Q: What does GGA-PBEsol give for SnPbGe2Si8 in P1 (-1.2% biaxial strain in the (010) plane)?
A: The min. optical phonon freq. at Γ (imag. as negative) is 51.92 cm-1.